Crystal & Symmetry & Theory & Formation energy [eV atom⁻¹] \\
\hline
Zr6Mo & R-3 & DFT-r2SCAN & 0.0 \\